W3Ta2Mo7 (space group Immm); EAM (force field); transverse speed of sound in a polycrystal: 2.951 km/s; elastic Debye temperature: 389.0 K
BaSb (space group P-6m2); PBEsol; energy of formation: -0.98 eV per atom